Calculated properties

Task: estimate the LAK on r²SCAN geometries result for an O atom (bonded to 1 In, 1 Ga and 1 Zn; 2.93 Å from the defect) at interstitial H (charge -1; as H on metal; nearest metals Ga at 1.7 Å, Zn at 1.8 Å, Ga at 2.9 Å, Zn at 2.9 Å and Ga at 3.2 Å) in amorphous form of InGaZnO₄ (remark: such values missed their lab check; a learned potential made the glass; usually not the lowest form at this charge).
Answer: ¹⁷O quadrupole coupling C_Q (eQV_zz/h) 5.43 MHz